1. orthorhombic nickel germanide (001) on rhombohedral CaPdF₆(01-12): r2SCAN+rVV10 d_min (film–substrate) 1.76 Å, interfacial dipole shift -1.90 eV
2. (10-1)-oriented η2-AlCu surface [#12]: DFT-r2SCAN workfunction 4.41 eV
3. trigonal selenium(10-10)/rhombohedral molybdenum disulfide (0001) interface: r2SCAN+rVV10 with HSE06 band edges ΔEv (Se relative to MoS₂) 0.349 eV, ΔEc (Se relative to MoS₂) 0.514 eV
4. tungsten diselenide monolayer in contact with vanadium disulfide: r2SCAN+rVV10 rigid work of separation 0.325 J m⁻², interface distance d 3.33 Å, WF of the contact 5.68 eV, vacuum level (VL) shift due to the added sheet -0.439 eV